Calculated properties

crystal	space group	method	result
K2PbSe4Zn2	C2/m	r²SCAN+rVV10 shifted to the HSE06 gap	principal refractive index at 589 nm (axis inclined 32° to c) 2.66; n_b(589 nm) 2.70; refractive index n at 11° from [100] (λ = 589 nm) 2.75
CuMgMn3O8	C2/m	r²SCAN+U shifted to the HSE06 gap	refractive index (589 nm, nearly ⊥ ab plane) 2.13; refractive index n at 3° from [100] (λ = 589 nm) 2.30; n_b(589 nm) 2.34
PbZr(BO3)2	R-3c	r²SCAN shifted to the HSE06 gap with spin–orbit coupling	index of refraction at 589 nm for light polarized perpendicular to the c-axis 2.03; refractive index n_c at 589 nm 1.96
Rb3BrF2	Immm	r²SCAN+rVV10 shifted to the HSE06 gap	refractive index n along [100] at λ = 589 nm 1.53; n_b(589 nm) 1.53; refractive index n_c at 589 nm 1.52
MoCl3 (molybdenum(III) chloride)	P-31c	r²SCAN+U+rVV10 shifted to the HSE06 gap	index of refraction at 589 nm for light polarized perpendicular to the c-axis 2.16; refractive index n_c at 589 nm 2.07
Pb4Zr2Ta2O13	P1	r²SCAN shifted to the HSE06 gap	refractive index n along [100] at λ = 589 nm 2.34; principal refractive index at 589 nm (44° from b) 2.34; principal refractive index at 589 nm (axis inclined 58° to c) 2.37
MgC2S2O6F6 (magnesium trifluoromethanesulfonate)	R-3	r²SCAN+rVV10 shifted to the HSE06 gap	index of refraction at 589 nm for light polarized perpendicular to the c-axis 1.52; refractive index n_c at 589 nm 1.47
C15H18FeLiN	P-1	r²SCAN+rVV10 shifted to the HSE06 gap	principal refractive index at 589 nm (axis inclined 34° to c) 1.74; principal refractive index at 589 nm (19° from b) 1.75; refractive index n at 30° from [100] (λ = 589 nm) 1.86
Li2PbZrF8	I-4	r²SCAN shifted to the HSE06 gap	index of refraction at 589 nm for light polarized perpendicular to the c-axis 1.62; refractive index n_c at 589 nm 1.63
WOBr4 (tungsten(VI) oxytetrabromide)	I4/m	r²SCAN shifted to the HSE06 gap with spin–orbit coupling	index of refraction at 589 nm for light polarized perpendicular to the c-axis 4.11; refractive index n_c at 589 nm 3.42
glaserite-type LuO8Rb3V2	-	r²SCAN shifted to the HSE06 gap	index of refraction at 589 nm for light polarized perpendicular to the c-axis 1.86; refractive index n_c at 589 nm 1.91
Tl3As2F9	P-3m1	r²SCAN shifted to the HSE06 gap	index of refraction at 589 nm for light polarized perpendicular to the c-axis 1.81; refractive index n_c at 589 nm 1.78